{"compound": "PtCoNi4", "space_group": "Pmmm", "method": "GGA-PBEsol", "formation energy from the elements [eV per atom]": -0.02}